Calculated properties

r2SCAN+rVV10 with HSE06 band edges predicts that NaRhO2(0001) (R-3m) on CuInS2(101) (I-42d) has a band offset VBM(NaRhO2) − VBM(CuInS2) of -0.373 eV and a band offset CBM(NaRhO2) − CBM(CuInS2) of 1.69 eV.

r2SCAN+rVV10 with HSE06 band edges gives I4/mmm K2HgO2(110) on Cmcm Ta3N5(001), fit 2 a band offset VBM(K2HgO2) − VBM(Ta3N5) of -1.06 eV and a band offset CBM(K2HgO2) − CBM(Ta3N5) of -0.0106 eV.

r2SCAN+rVV10 with HSE06 band edges predicts that GaSb(100) (F-43m) on MoO3(100) (Pnma) has a band offset VBM(GaSb) − VBM(MoO3) of 3.12 eV and a band offset CBM(GaSb) − CBM(MoO3) of 0.530 eV.

r2SCAN+rVV10 with HSE06 band edges gives ZrS2(0001) (P-3m1) on TiO2(101) (I41/amd) a band offset VBM(ZrS2) − VBM(TiO2) of 1.60 eV and a band offset CBM(ZrS2) − CBM(TiO2) of -0.317 eV.